Q: What does rev-vdW-DF2 give for one Ir atom on free-standing monolayer 1H-NbS2 with two S vacancies, one in each face and as close as they can be (where it lands)?
A: The QTAIM charge of Ir is -0.82 e, the Hirshfeld magnetic moment of Ir is 0.00 Bohr magnetons, the total magnetisation is 0 Bohr magnetons and the shortest Ir–Nb interatomic distance is 2.44 angstrom.